DFT results

Crystal  Space group  System  Functional  Remark  Result
triclinic PdAu$_{2}$Sn$_{4}$  P$\bar{1}$  -  DFT-PBEsol  -  density of states N(E) averaged over approximately E$_{F}$ ± 0.4 eV 0.360 states/eV per atom
SrCu4As2  P42/mnm  -  AM05  -  density of states N(E) averaged over approximately E$_{F}$ ± 0.4 eV 0.259 states/eV per atom
hexagonal Zr$_{4}$C$_{2}$SbAs  P$\bar{6}$m2  neutral oxygen in an interstitial position, supercell size: 32 atoms  MS0  -  density of states N(E) averaged over approximately E$_{F}$ ± 0.4 eV 0.388 states/eV per atom
triclinic La$_{2}$IrAgZn  P$\bar{1}$  -  DFT-HSE06  -  density of states N(E) averaged over approximately E$_{F}$ ± 0.4 eV 0.545 states/eV per atom
Ca2Cu3Ga  P63/mmc  -  r2SCAN+SOC  -  density of states N(E) averaged over approximately E$_{F}$ ± 0.4 eV 0.430 states/eV per atom
tetragonal Pt$_{3}$AgZn$_{2}$  P4/mmm  neutral zinc vacancy, supercell size: 24 atoms  DFT-PBEsol  -  density of states N(E) averaged over approximately E$_{F}$ ± 0.4 eV 0.402 states/eV per atom
orthorhombic VW$_{2}$Fe$_{4}$Ga  Pmmm  -  DFT-r2SCAN  doubtful  density of states N(E) averaged over approximately E$_{F}$ ± 0.4 eV 0.895 states/eV per atom; spin polarization near E$_{F}$ 12.19 %; isotropic shear modulus μ (Hill approximation) 65.21 GPa; Young's modulus (Voigt–Reuss–Hill average) 169.0 GPa; largest atomic spin magnetic moment 2.465 Bohr magnetons; ΔE$_{mix}$ vs. Pmmm V$_{3}$Fe$_{4}$Ga and Pmmm W$_{3}$Fe$_{4}$Ga 33.36 meV/atom
EuCuGa3  I4mm  -  PBEsol+SOC  not the ground state  density of states N(E) averaged over approximately E$_{F}$ ± 0.4 eV 1.250 states/eV per atom; largest atomic spin magnetic moment 6.421 Bohr magnetons; magnitude of the largest atomic orbital magnetic moment 0.494 Bohr magnetons